DFT results

When splitting of Si(CH3)(OH)2–OSi(OH)3 (a cluster mimicking low-k organosilica) at the Si–O bond by H3PO4 and H3O⁺ acting together in water (3 further explicit waters, etchant at 1 mol/L, its parts already together, associative path) is calculated with PBE0-D3(BJ)/SMD//B3LYP-D4 (remark: this method missed its lab check), the Gibbs free energy of the reactant complex relative to the separated reactants at 25 °C is 2.8 kJ mol⁻¹, the G(TS1) − G(separated reactants) for Si–O bond formation with H transfer at 25 °C is 58.7 kJ mol⁻¹, the ΔG of the first intermediate (adduct) vs. separated reactants at 25 °C is 45.4 kJ mol⁻¹, the Gibbs free energy of the second transition state (H transfer) relative to the separated reactants at 25 °C is 73.3 kJ mol⁻¹, the Gibbs free energy change from the separated reactants to the second intermediate, an adduct, at 25 °C is 73.5 kJ mol⁻¹ and the relative Gibbs energy of TS3 (Si-O scission, 25 °C, separated reactants = 0) is 81.7 kJ mol⁻¹.
When a Sb atom occupying a La lattice site (Sb_La) in A-type La2O3 (charge -1, spin 1/2, about Cs symmetry, nucleus: La with 7 O at 2.33 to 2.79 Å, 3.93 Å from the atom with the most spin) is calculated with DD-PBE0 on HSE06 geometries (remark: this charge is never the stable one; the isotropic part lacks core polarization), the ¹³⁹La Fermi contact hyperfine coupling is 7.46 MHz and the anisotropic ¹³⁹La hyperfine coupling constant b (A∥ = a + 2b) is 1.77 MHz.
When an additional Br atom in a-TiSi (in one cell, at the highest saddle of the easiest endless path, with nearby atoms Ti 2.42, Ti 2.52, Ti 2.55, Si 2.56, Ti 2.56, Si 2.77, Ti 2.77 Å away, without zero-point energy) is calculated with PBEsol on rescaled r²SCAN geometries (remark: not checked against measurements; an unconverged hop may be higher; the chain of hops may not join up in DFT; for H in metallic glasses such barriers are mostly above the measured ones; a learned potential made the glass), the permeation activation energy EP per atom with respect to Br2 gas is 2.54 eV.
When the antipolar Pbca phase of ZrO2 (clamped to the polar phase's (011) plane at -2% biaxial strain, in its own lowest orientation) is calculated with r²SCAN+rVV10, the volume/cation is 33.00 Å³ and the mean in-plane stress (tensile positive) is -7.5 GPa.
We ran r²SCAN+rVV10 on polar o-Hf0.5Zr0.5O2 co-doped on the cation sublattice with Mg (3.12%) and W (3.12%) (stress-free, one quasi-random Hf15Zr15MgWO64 cell, uniform polarization reversal with the polar and spacer layers swapping roles) (remark: not checked against measurements; another path to the same state is lower) and found that its energy barrier for polarization reversal is 77.0 meV per formula unit.
We ran r²SCAN + Kubo-Greenwood on PBEsol geometries on Nb randomly substituted for Al in RuAl (No. 221) (2.8 per 100 lattice sites, or 6% of the Al sites, atoms at rest, averaged over directions) and found that its residual resistivity ρ0 is 12.6 μΩ cm and its residual resistivity per unit defect concentration is 4.5 μΩ cm per % of sites.
We ran DFT-PBEsol on perovskite-type BaZrO3 in which tantalum replaces 1 of the zirconium atoms and nitrogen replaces 1 of the oxygen atoms in 8 formula units (lowest arrangement found, stress-free, space group P4, pseudocubic axes a ≤ b ≤ c) (remark: not checked against measurements; includes local shifts around the defects) and found that its average polar displacement of Zr along a is 0.000 Å, its average polar displacement of Zr along b is 0.000 Å, its c component of the average Zr polar displacement is 0.014 Å and its ionic polarisation using formal charges is 4.0 μC/cm².
We ran r²SCAN+rVV10 on the band of the bend of OH bonded to Si (mixed with the torsion of OH bonded to Si; symmetric N-C stretch of CH3 bonded to N; the 3rd highest in wavenumber of 3 such; one mode per cell) at the reacting site after the step O-H* + SiMe2(NMe2)2 → O-SiMe(NMe2)2* + CH4 on amorphous SiO2 with 4.1 OH per nm² (1.5 nm² cell) (remark: such values missed their lab check in r2SCAN+rVV10; one small patch, and a learned potential made the glass; the product may have lower forms) and found that its harmonic frequency is 951 cm^-1.
When an extra Co atom in amorphous Al2SiO5 (charge -1, Fermi level at mid-gap, mean over cells' lowest sites) is calculated with r²SCAN+rVV10 on r²SCAN geometries (remark: not checked against measurements; a learned potential made the glass), the solution energy relative to bulk Co is 3.69 eV and the solution energy with a gas-phase Co atom as reference is -1.20 eV.
When 2H-MoTe2 (space group P63/mmc) doped with 1.6×10²¹ cm⁻³ sulfur occupying 6.25% of the tellurium sites (bulk layered crystal, periodic array of neutral dopants, at the undoped r2SCAN+rVV10 lattice, no spin-orbit coupling) is calculated with HSE06 on r²SCAN+rVV10 geometries (remark: not checked against measurements), the ΔEV on doping (host-core aligned) is 0.064 eV, the spectral weight retained by the valence band edge is 93 % and the S character at the top of the valence band is 3.8 %.
We ran LAK on r²SCAN geometries on an O atom (bonded to 3 Ga; 2.94 Å from the defect) at an O vacancy with two H 2.7 and 4.2 Å away (charge +2; as one H on metal and a hydroxyl; the missing O was bonded to 3 Ga; the metals nearest to the vacant site are Ga at 2.0 Å, Ga at 2.1 Å, Ga at 2.4 Å, Ga at 2.8 Å and Ga at 3.4 Å) in amorphous Ga-Zn-O with Ga:Zn = 5:1 (remark: such values missed their lab check; a learned potential made the glass) and found that its ¹⁷O quadrupolar coupling constant C_Q is 5.08 MHz.
We ran r²SCAN+rVV10 on the reaction Si-H + HBr → Si-Br + H2 of one molecule with one Si-H bond in hydrogenated amorphous silicon, with 10% H (modelled as H12Si108) (at one 1.49 Å bond picked for a low transition state, with the attacked Si bonded to H at 1.49, Si at 2.37, Si at 2.42 and Si at 2.48 Å, and the leaving H to 1 Si) (remark: a learned potential made the glass; some cells of the glass have a lower form) and found that its ZPE correction to the energy of the reactant complex (relative to the isolated molecule and pristine glass) is 0.04 eV and its change in zero-point energy on reaction, from the free gas and the empty glass to the reacted glass and the free by-product is -0.07 eV.